manganese ruthenium arsenide (MnRu₂As) (Fm3̄m) by HSE06 (remark: doubtful: it includes the strain energy of another functional's geometry) -> energy of formation -0.3 eV per atom
Y₂Ag₂MgGa₂ intermetallic (C2/m) by PET-MAD-S 1.6 (machine-learned potential) -> energy of formation -0.5 eV per atom
palladium arsenide (Pd₄As) (P4̄2₁c) by PET-OMat-S (machine-learned potential) -> energy of formation -0.3 eV per atom
Zr₂VCu₃ intermetallic (R3̄m) by optB88-vdW -> energy of formation 0.0 eV per atom
CdNa₂S₄Si (I4̄2m) by PET-OMAD-S (machine-learned potential) -> energy of formation -0.9 eV per atom
Zr₃CoBi intermetallic (P2₁/m) by r2SCAN+rVV10 -> energy of formation -0.4 eV per atom
PtAgCu2 (P4/mmm) by PET-OMat-S (machine-learned potential) -> energy of formation -0.1 eV per atom
CsGaH4 (Pnma) by vdW-DF-cx (remark: doubtful: it includes the strain energy of another functional's geometry) -> energy of formation -0.3 eV per atom
Ag2SbS3 (Imm2) by PBEsol -> energy of formation -0.1 eV per atom
SrAsH (P21/m) by PBEsol -> energy of formation -0.7 eV per atom
Ge₂SbTe₃ (P2₁/m) by vdW-DF-cx (remark: doubtful: it includes the strain energy of another functional's geometry) -> energy of formation 0.0 eV per atom
Ti₂NbRu₃ intermetallic (P4/mmm) by PBEsol -> energy of formation -0.6 eV per atom